kasolite (PbUSiO$_6$·H$_2$O)
functional: DFT (r2SCAN)
elastic constant (C44): 40.6 GPa
elastic constant (C55): 22.9 GPa
elastic constant (C66): 26.2 GPa
elastic constant (C15): -2.7 GPa
elastic constant (C25): 0.4 GPa
elastic constant (C35): -8.9 GPa

VRhB$_3$ (space group Cmcm, orthorhombic)
functional: DFT (r2SCAN)
elastic constant (C11): 472 GPa
elastic constant (C12): 201 GPa
elastic constant (C13): 182 GPa
elastic constant (C22): 566 GPa
elastic constant (C23): 190 GPa
elastic constant (C33): 543 GPa

Mn2CuAl3 (space group P4/mmm)
functional: DFT (r2SCAN)
elastic constant (C11): 202 GPa
elastic constant (C12): 54.0 GPa
elastic constant (C13): 89.9 GPa
elastic constant (C33): 131 GPa
elastic constant (C44): 116 GPa
elastic constant (C66): 92.9 GPa

ScSi (space group Pnma)
functional: DFT (r2SCAN)
elastic constant (C11): 180 GPa
elastic constant (C12): 71.7 GPa
elastic constant (C13): 55.0 GPa
elastic constant (C22): 222 GPa
elastic constant (C23): 42.0 GPa
elastic constant (C33): 225 GPa

MoRhPt$_6$ (space group C2/m, monoclinic)
functional: DFT (r2SCAN)
elastic constant (C46): -0.5 GPa

La$_3$Ga$_4$Si$_2$ (space group C2/m, monoclinic)
functional: DFT (r2SCAN)
elastic constant (C11): 157 GPa
elastic constant (C12): 44.5 GPa
elastic constant (C13): 30.8 GPa
elastic constant (C22): 178 GPa
elastic constant (C23): 41.4 GPa
elastic constant (C33): 171 GPa

Sc$_2$(SeO$_3$)$_3$ (space group P6$_3$/m, hexagonal)
functional: DFT (r2SCAN)
elastic constant (C11): 26.6 GPa
elastic constant (C12): 13.3 GPa
elastic constant (C13): 7.8 GPa
elastic constant (C33): 90.3 GPa
elastic constant (C44): 14.5 GPa

La$_4$Co$_3$C$_5$ (space group C2/m, monoclinic)
functional: DFT (r2SCAN)
elastic constant (C44): 21.7 GPa
elastic constant (C55): 54.5 GPa
elastic constant (C66): 19.0 GPa
elastic constant (C15): -16.4 GPa
elastic constant (C25): 11.6 GPa
elastic constant (C35): 4.8 GPa

YMgZn4 (space group P6/mmm)
functional: DFT (r2SCAN)
elastic constant (C11): 149 GPa
elastic constant (C12): 45.2 GPa
elastic constant (C13): 48.0 GPa
elastic constant (C33): 93.0 GPa
elastic constant (C44): 44.9 GPa

Ag2PSe4 (space group Cmcm)
functional: DFT (r2SCAN)
elastic constant (C11): 46.7 GPa
elastic constant (C12): 20.9 GPa
elastic constant (C13): 26.2 GPa
elastic constant (C22): 52.3 GPa
elastic constant (C23): 31.5 GPa
elastic constant (C33): 56.5 GPa

BaYTe2 (space group R-3m)
functional: r2SCAN+rVV10
elastic constant (C11): 80.2 GPa
elastic constant (C12): 23.1 GPa
elastic constant (C13): 38.7 GPa
elastic constant (C33): 74.1 GPa
elastic constant (C44): 43.0 GPa
elastic constant (C14): 19.1 GPa

TaMoSe$_2$S$_2$ (space group P$\bar{6}$m2, hexagonal)
functional: r2SCAN+rVV10
elastic constant (C11): 195 GPa
elastic constant (C12): 55.9 GPa
elastic constant (C13): 9.8 GPa
elastic constant (C33): 51.1 GPa
elastic constant (C44): 11.4 GPa

Pb2CoWO6 (space group C2/m)
functional: r2SCAN+U
elastic constant (C11): 242 GPa
elastic constant (C12): 112 GPa
elastic constant (C13): 115 GPa
elastic constant (C22): 224 GPa
elastic constant (C23): 98.9 GPa
elastic constant (C33): 229 GPa

C$_{13}$H$_{16}$Br$_2$Zr (space group P$\bar{1}$, triclinic)
functional: r2SCAN+rVV10
elastic constant (C11): 16.9 GPa
elastic constant (C12): 6.8 GPa
elastic constant (C13): 7.4 GPa
elastic constant (C22): 17.7 GPa
elastic constant (C23): 8.1 GPa
elastic constant (C33): 16.0 GPa

Li$_4$Sr$_3$Sb$_4$ (space group Immm, orthorhombic)
functional: r2SCAN+rVV10
elastic constant (C11): 84.9 GPa
elastic constant (C12): 26.3 GPa
elastic constant (C13): 13.0 GPa
elastic constant (C22): 59.4 GPa
elastic constant (C23): 14.0 GPa
elastic constant (C33): 91.0 GPa

KAlAs$_2$O$_7$ (space group P$\bar{1}$, triclinic)
functional: DFT (r2SCAN)
elastic constant (C44): 46.2 GPa
elastic constant (C55): 37.9 GPa
elastic constant (C66): 46.0 GPa
elastic constant (C14): 2.2 GPa
elastic constant (C15): 4.7 GPa
elastic constant (C16): 2.7 GPa